First-principles data

Compound & Case & Method & Remark & Result \\
\hline
interstitial H near the interface of Si$_3$N$_4$ with GaN of either polarity & 0.0 Å into the amorphous Si3N4 from interface 2, the N face, (000-1), of GaN against Si3N4, bonded to 1 N at charge +1, bonded to 1 N at charge -1 & TASK & one site in one model; the defect moves or rebonds away from this site; the H stays a proton, with its electrons on the stack's own atoms; the same calculation in HSE06 missed its lab check & transition level above valence band of GaN (+1/-1) 1.70 eV \\
vacant O site near the boundary between Al$_2$O$_3$ and GaN(0001) & 0.8 Å into amorphous Al$_2$O$_3$ from interface 1, Ga face (0001) of GaN against Al$_2$O$_3$, site bonded to 2 Al + 1 Ga & r2SCAN & one site in one model; a lower structure may be missing; the same calculation in HSE06 missed its lab check & transition level above valence band of GaN (+2/0) 1.46 eV \\
Ga dangling bond (backed by three N) with added Cl near the interface of SiO2 on the polar faces of GaN & distance from interface 1 0.7 Å, within GaN, (0001) Ga-face in contact with SiO$_2$ & HSE06 & one site in one model; a metastable level; a lower structure may be missing; the passivant also bonds to other atoms; the passivant doesn't stay bonded at the defect; the defect moves or rebonds away from this site; this method missed its lab check & transition level above valence band of GaN (+2/+1) 0.28 eV \\
H interstitial near where pseudomorphic Al$_{0.25}$Ga$_{0.75}$N meets the (0001) face of GaN & 5.0 Å into the Al0.25Ga0.75N from interface 1, the Ga face, (0001), of GaN against Al0.25Ga0.75N, bonded to 1 N at charge +1, bonded to 1 Al + 2 Ga at charge -1 & HSE06 & one site in one model; one charge is only metastable; this method missed its lab check & transition level above valence band of GaN (+1/0) 3.58 eV; transition level below conduction band of GaN (+1/0) -0.36 eV; transition level above valence band of Al0.25Ga0.75N (+1/0) 3.74 eV; transition level below conduction band of Al0.25Ga0.75N (+1/0) -0.03 eV \\